Simulation summary

SnPtS4 (P2/m)
functional: PBE+D3(BJ)
average electron effective mass: 0.54 mₑ

L10 NiFe, relaxed from P4/mmm
functional: PW91
remark: doubtful: it includes the strain energy of another functional's geometry
E − E(P4mm): -25.37 meV/atom

laurionite (HPbOCl), applied [001]–[010] shear of +4.5%
functional: rev-vdW-DF2
mean distance to the closest neighbouring atom: 1.727 Å
minimum distance from Cl to its nearest neighbors: 2.519 Å
distance from chlorine to the furthest atom in its first coordination sphere: 2.747 Å

ZrWB4 (P-6m2)
functional: GGA-PBE
mean atomic volume: 10.1 Å³/atom

cubic InAs (F-43m), (001) plane strained biaxially by +2%, remaining dimensions unchanged
functional: PET-OMat-S (machine-learned potential)
strain energy per atom: 7.748 meV/atom
average in-plane stress (σ_xx + σ_yy)/2 (tensile > 0): 1.969 GPa

Y2AgCuCl8 (P-4)
functional: SevenNet-l3i5 (machine-learned potential)
Hill-averaged shear modulus G_H: 5.60 GPa
polycrystalline Young's modulus (Hill): 13.93 GPa
C11: 24.31 GPa
C12: 6.73 GPa
C13: 5.46 GPa
C33: 8.45 GPa

rock salt SnAs (Fm-3m), applied [110]–[001] shear of +3.6%
functional: GGA-PBE
remark: doubtful: the k-mesh, or the interpolation on it, may be too coarse
strain energy per atom: 2.726 meV/atom
shear stress τ: 0.944 GPa

CoCu3AgCd3 (P4mm)
functional: PET-OMat-S (machine-learned potential)
remark: not the ground state
Hill-averaged shear modulus G_H: 26.46 GPa
polycrystalline Young's modulus (Hill): 72.42 GPa
C11: 116.6 GPa
C12: 68.57 GPa
C13: 87.30 GPa
C33: 109.5 GPa

WN2 (P63/mmc)
functional: GGA-PBE
formation enthalpy: -0.28 eV atom⁻¹

NbVZn6 (P4/mmm), +1.5% biaxial strain in the (001) plane
functional: DFT-LDA
theoretical VBM–CBM gap: 0.00 eV

SnSi2O6 (C222)
functional: GLLB-SC
hole effective mass (harmonic mean over directions): 2.229 mₑ

Hf3V2N5 (R-3m), +2% (0001) biaxial strain
functional: SevenNet-0 (machine-learned potential)
strain energy per atom: 7.496 meV/atom
average in-plane stress (σ_xx + σ_yy)/2 (tensile > 0): 5.952 GPa